According to PBEsol, monoclinic Bi2Pt4CaBaSb2 (P21/m, no. 11) (2 + 2 superlattice) has an electronic DOS in a window of about ±0.4 eV centered on the Fermi energy of 0.484 states/eV per atom.
According to HSE06, hexagonal Ni6MoNb (P-6m2, no. 187) (1 + 1 superlattice) has an electronic DOS in a window of about ±0.4 eV centered on the Fermi energy of 0.435 states/eV per atom.
At the r2SCAN level, TaNbZn4Tl2 (P4/mmm) (1 + 1 superlattice) shows an electronic DOS in a window of about ±0.4 eV centered on the Fermi energy of 0.263 states/eV per atom.
According to MS0, tetragonal CoFeTa2Zr2 (P4212, no. 90) (1 + 1 superlattice) has an electronic DOS in a window of about ±0.4 eV centered on the Fermi energy of 1.070 states/eV per atom.
According to PBEsol, Sc3C (R-3m) has an electronic DOS in a window of about ±0.4 eV centered on the Fermi energy of 1.163 states/eV per atom.
According to PBEsol, AuIn2Sn2Sb (P2/c) (2 + 2 superlattice) has an electronic DOS in a window of about ±0.4 eV centered on the Fermi energy of 0.432 states/eV per atom.
According to TM, rhombohedral Pd3CoFe (R3m, no. 160) has an electronic DOS in a window of about ±0.4 eV centered on the Fermi energy of 0.950 states/eV per atom, a spin polarisation of the electronic states near the Fermi level of -63.19 % and a largest atomic spin magnetic moment of 2.972 Bohr magnetons.
According to r2SCAN, tetragonal In3Hf (I4/mmm, no. 139) has an electronic DOS in a window of about ±0.4 eV centered on the Fermi energy of 0.298 states/eV per atom.